DFT results

According to DFT-PBEsol, BaSrGa4Te8 in C222 has an E_form of -0.74 eV atom⁻¹.

According to PET-OMat-S (machine-learned potential), CaAg4Zn2 in I4/mmm has an E_form of -0.20 eV atom⁻¹.

According to DFT-PBEsol, MgYTl in P-62m has an E_form of -0.42 eV atom⁻¹.

At the MS0 level, BaPtAuAsSb in P4/nmm shows an E_form of -0.81 eV atom⁻¹.